Calculated properties

[HSE06] monoclinic HfO2 (P21/c), F on O's site next to La on Hf's site, charge -1, spin 1/2, on the O site with 3 Hf at a mean 2.08 Å, about C1 symmetry, nucleus: Hf with 7 O at 2.07 to 2.25 Å, 3.17 Å from the atom with the most spin (remark: hardly checked against measurements for such a metal; this charge is never the stable one; the orbital term is left out, and may be large; the isotropic part lacks core polarization): A_iso(¹⁷⁷Hf) = -19.5 MHz, ¹⁷⁷Hf anisotropic hyperfine parameter b (A∥ = a + 2b) = 6.43 MHz